DFT results

- Ni1 Pd2 Pt1 Si4 (Pm, monoclinic), under biaxial strain of +1.6% in the (100) plane: GGA-PBE calculated bandgap 0.0 eV
- ReWS3Se (P3m1): GGA-PBE calculated bandgap 0.0 eV
- ScCo3P2 (P6/mmm), +3.6% shear strain between [1-100] and [0001]: r²SCAN calculated bandgap 0.0 eV
- Bi1 Ga3 Hg3 Li1 (P4mm, tetragonal), keeping the LiTl3Ga3Bi lattice: GGA-PBEsol calculated bandgap 0.0 eV
- Pb1 S1 Se4 (Pmn21, orthorhombic): PBE0 calculated bandgap 0.0 eV
- CoPd2NiGe4 (Pm), -0.75% uniaxial strain along [001]: LAK calculated bandgap 0.0 eV
- C3 Si3 Sn2 Ta2 (R3m, rhombohedral): r²SCAN calculated bandgap 0.0 eV
- cubic perovskite strontium hafnium oxide: GW (G₀W₀@PBE) calculated bandgap 5.6 eV [observed: band gap = 6.1 eV (cubic perovskite)]